First-principles data

| Compound | Space group | Case | Functional | Strain component in the direction normal to (0001) [%] |
|---|---|---|---|---|
| rhombohedral ordered AlP0.5As0.5 | R3m, rhombohedral | (0001) plane strained biaxially by -2.4% | PBE | 1.250 |
| β-Nb3Br8 | - | (0001) plane strained biaxially by +1% | PBE+D3(BJ) | -0.420 |